DFT results

crystal; space group; system; theory; remark; result; measured
InGa3Te4; P3m1; +3% biaxial strain in the (0001) plane; PBE+D3(BJ); -; "energy difference ΔE with respect to the unstrained lattice 12.17 meV per atom; average in-plane stress (tensile positive) 2.017 GPa"; -
ScCl3; -; two-dimensional crystal, in the unit cell of FeCl3; DFT (PBE); -; reciprocal of the direction-averaged inverse hole effective mass 0.772 m0; -
Nb4VN5; I4/mmm; +1% biaxial strain parallel to (100); DFT (PBEsol); -; "D(E) averaged from about 0.2 eV below to about 0.2 eV above E_F 0.544 states/eV per atom; spin polarization near the Fermi level 16.74 %; largest atomic spin magnetic moment 0.883 Bohr magnetons; energy difference ΔE with respect to the unstrained lattice 2.970 meV per atom; average in-plane stress (tensile positive) 4.497 GPa"; -
ScGa2AlN4; P3m1; -; WC; -; V/N 12 Å3/atom; -
W3MoS3Se5; P3m1; -3.6% equibiaxial strain in (0001), other strain components zero; PBE+D3(BJ); -; "average nearest-neighbour interatomic distance 2.449 Å; distance from sulfur to the closest atom in its first coordination shell 2.391 Å; maximum first-shell bond length around sulfur 2.392 Å"; -
InSe; -; two-dimensional crystal; GLLB-SC; -; calculated lowest direct band-gap energy E_dir 3.180 eV; -
trigonal Te; P3221; -; RPBE; -; calculated lowest direct band-gap energy E_dir 0.225 eV; band gap = 0.34 eV (hexagonal)
SrCu2O3; Cmmm; under an applied pressure of 3 GPa; DFT-LDA; without LO-TO splitting; top zone-centre optical mode 637 1/cm; -